First-principles data

At the rev-vdW-DF2 level, adsorbed HfHNCl on Hf/N-terminated HfN(100) shows a minimum bond length from adsorbed-species hafnium to surface nitrogen of 2.11 angstrom, a d_min(Hf_ads-Hf_surf) of 2.98 angstrom, a minimum bond length from adsorbed-species chlorine to surface hafnium of 2.69 angstrom, a minimum bond length from adsorbed-species hydrogen to surface hafnium of 2.07 angstrom, a minimum bond length from adsorbed-species nitrogen to surface hafnium of 2.01 angstrom and a hafnium–chlorine bond length in the adsorbate of 2.53 angstrom.